We ran r2SCAN+rVV10 on a free-standing (001) film of 6 cation layers cut from tetragonal (P42/nmc) ZrO2 (indexed on a 3.6 × 3.6 × 5.2 Å cell, at +1.5% biaxial strain, bare) (remark: this method missed its lab check; it may have no barrier to the lower form; only metastable) and found that its interlayer relaxation between cation layers 1 and 2 relative to the bulk (numbered from the surface, averaged over both faces) is 5.2 %, its interlayer relaxation between cation layers 2 and 3 relative to the bulk (numbered from the surface, averaged over both faces) is 0.5 % and its interlayer relaxation between cation layers 3 and 4 relative to the bulk (numbered from the surface, averaged over both faces) is 0.7 %.
When a polar o-phase (Pca21) HfO2 (111) film with 8 layers of metal ions and vacuum on both sides (polar along c, both faces bare) is calculated with r2SCAN+rVV10 (remark: this method missed its lab check), the interlayer relaxation between cation layers 1 and 2 relative to the bulk (numbered from the positive polar surface) is 0.2 %, the interlayer relaxation between cation layers 2 and 3 relative to the bulk (numbered from the positive polar surface) is 0.6 %, the interlayer relaxation between cation layers 3 and 4 relative to the bulk (numbered from the positive polar surface) is 0.7 %, the interlayer relaxation between cation layers 4 and 5 relative to the bulk (numbered from the positive polar surface) is 0.7 %, the interlayer relaxation between cation layers 5 and 6 relative to the bulk (numbered from the positive polar surface) is 0.7 % and the interlayer relaxation between cation layers 6 and 7 relative to the bulk (numbered from the positive polar surface) is 0.6 %.
When free-standing SnO2 in the rutile structure (P42/mnm, (101) slab, thickness = 6 cation layers) (O adatoms bound as peroxide, 1 per 27 Å² on each surface) is calculated with r2SCAN+rVV10 (remark: not checked against measurements), the interlayer relaxation between cation layers 1 and 2 relative to the bulk (numbered from the surface, averaged over both faces) is -0.9 %, the interlayer relaxation between cation layers 2 and 3 relative to the bulk (numbered from the surface, averaged over both faces) is 0.3 % and the interlayer relaxation between cation layers 3 and 4 relative to the bulk (numbered from the surface, averaged over both faces) is -0.1 %.
When an unsupported 6-cation-layer Hf0.5Zr0.5O2 (100) slab cleaved from the antipolar Pbca phase (indexed with a = 10.0 Å, b = 5.2 Å, c = 5.1 Å, alternating Hf/Zr layers, coverage of 1 H2O per 27 Å² surface cell on each side) is calculated with r2SCAN+rVV10 (remark: not checked against measurements), the interlayer relaxation between cation layers 1 and 2 relative to the bulk (numbered from the surface, averaged over both faces) is -0.5 %, the interlayer relaxation between cation layers 2 and 3 relative to the bulk (numbered from the surface, averaged over both faces) is 0.0 % and the interlayer relaxation between cation layers 3 and 4 relative to the bulk (numbered from the surface, averaged over both faces) is -0.3 %.